{"compound": "a single Cu adatom on Cu(111) with Ta in a quarter of its top layer", "method": "transition-state theory on RPBE with r²SCAN+rVV10's prefactor", "remark": "not checked against measurements; the added element's arrangement is assumed", "adatom hop rate per path along the easy diffusion direction at 25 °C [s⁻¹]": 5.3e+09, "adatom hop rate per path along the easy diffusion direction at 100 °C [s⁻¹]": 1.9e+10, "adatom hop rate per path along the easy diffusion direction at 250 °C [s⁻¹]": 8.2e+10}
{"compound": "Cu monomer on a monolayer of Ir strained pseudomorphically to Ru(0001)", "method": "transition-state theory on r²SCAN+rVV10", "remark": "not checked against measurements; the added element's arrangement is assumed", "adatom hop rate per path along the easy diffusion direction at 25 °C [s⁻¹]": 1.1e+10, "adatom hop rate per path along the easy diffusion direction at 100 °C [s⁻¹]": 3.1e+10}
{"compound": "W monomer on a monolayer of Pd strained pseudomorphically to Mo(110)", "method": "transition-state theory on r²SCAN+rVV10", "remark": "not checked against measurements; the adatom is metastable, as it's lower once it enters or rearranges the surface; the added element's arrangement is assumed", "adatom hop rate per path along the easy diffusion direction at 25 °C [s⁻¹]": 0.0018, "adatom hop rate per path along the easy diffusion direction at 100 °C [s⁻¹]": 2.4, "adatom hop rate per path along the easy diffusion direction at 250 °C [s⁻¹]": 8600, "adatom hop rate per path along the easy diffusion direction at 400 °C [s⁻¹]": 810000}
{"compound": "a single Co adatom on Co(0001) with Sn in a quarter of its top layer", "method": "transition-state theory on r²SCAN+rVV10 with RPBE's prefactor", "remark": "not checked against measurements; the added element's arrangement is assumed", "adatom hop rate per path along the easy diffusion direction at 25 °C [s⁻¹]": 16000, "adatom hop rate per path along the easy diffusion direction at 100 °C [s⁻¹]": 740000, "adatom hop rate per path along the easy diffusion direction at 250 °C [s⁻¹]": 5.6e+07, "adatom hop rate per path along the easy diffusion direction at 400 °C [s⁻¹]": 6.2e+08}
{"compound": "isolated Mo adatom on strained W(110) (in-plane εxx = εyy = −3%)", "method": "transition-state theory on RPBE with r²SCAN+rVV10's prefactor", "remark": "not checked against measurements", "adatom hop rate per path along the easy diffusion direction at 25 °C [s⁻¹]": 0.39, "adatom hop rate per path along the easy diffusion direction at 100 °C [s⁻¹]": 140, "adatom hop rate per path along the easy diffusion direction at 250 °C [s⁻¹]": 120000, "adatom hop rate per path along the easy diffusion direction at 400 °C [s⁻¹]": 4.8e+06}